First-principles data

- Ca3Sc2S5 (space group R-3m): r2SCAN, from the optical spectrum plasma energy of the free electrons 2.35 eV
- BiTaS2 (space group P6_3/mmc): r2SCAN+rVV10, from the optical spectrum plasma energy of the free electrons 5.29 eV
- In6Ga (space group P4/mmm): r2SCAN, from the optical spectrum plasma energy of the free electrons 7.67 eV
- Li4Bi3 (space group Pmmm): r2SCAN, from the optical spectrum plasma energy of the free electrons 6.05 eV